Computed values

1. LaSm3N4 (Pm-3m, no. 221): r2SCAN meta-GGA (remark: doubtful: the cell and its end members may not have kept one structure) formation energy referenced to the Fm-3m phases of SmN and LaN -76.95 meV/atom